compound, space group, observed, theory, remark, magnetization M [μB per atom]
monoclinic Cl2HP5Pt5S5, "Pc, #7", -, r2SCAN, -, 0.00
tetragonal AgCuGaSe4Zn, "I-4, #82", -, r2SCAN+rVV10, -, 0.00
BiFeO3, P4mm, "BiFeO3 (perovskite): saturation moment per atom = 0.01 μB (in a saturating field, 5 K, weak ferromagnetism of canted antiferromagnet, epitaxial film, SQUID magnetometry)", r2SCAN+U, -, 0.00
monoclinic Cs4Ga4Hg3Te12Zn, "C2/c, #15", -, r2SCAN, -, 0.00
tetragonal La3Lu5Pd4, "P4/mmm, #123", -, r2SCAN, -, 0.00
Rb4Hf4Ge3O16, P1, -, r2SCANh, -, 0.00
Tc5Si3, I4/mcm, -, r2SCAN, -, 0.00
mitrofanovite Pt3Te4, R-3m, -, vdW-DF-cx, -, 0.00
Mg4CdS5, R-3m, -, r2SCAN, -, 0.00
hexagonal C2KNb3S2, "P63/mmc, #194", -, r2SCAN, -, 0.00
orthorhombic B2CrNiTa, "Imm2, #44", -, r2SCAN, -, 0.00
monoclinic ordered Na0.2Li0.8F, "C2/m, #12", -, r2SCAN, -, 0.00
hexagonal B12Sc2Ti3Y, "P6/mmm, #191", -, r2SCAN, -, 0.00
monoclinic Cu2O7Sr4, "P21/c, #14", -, r2SCAN+U, -, 0.00
rhombohedral Na2ScSe4Y, "R-3m, #166", -, r2SCAN, -, 0.00
Cs3As9P2, Pbcn, -, r2SCAN+rVV10, -, 0.00
Os8Al4Ge3Si6, Cc, -, r2SCAN, -, 0.00
monoclinic As3O6Sb, "P21, #4", -, HSE06, -, 0.00
cubic SnTeTi6, "Pm-3, #200", -, r2SCAN+rVV10, -, 0.63
tetragonal Al4CuSc, "P4/mmm, #123", -, r2SCAN, -, 0.00
orthorhombic B4N2O3, "Fmm2, #42", -, r2SCAN+rVV10, -, 0.00
trigonal CdIrO6Sn, "P312, #149", -, r2SCAN, the magnetic order is undecided, 0.00
tetragonal LaNNi, "P42/mmc, #131", -, r2SCAN, -, 0.00
monoclinic Dy2O12Pb3SrTa2, "P21, #4", -, r2SCAN, 4f moments left out, 0.00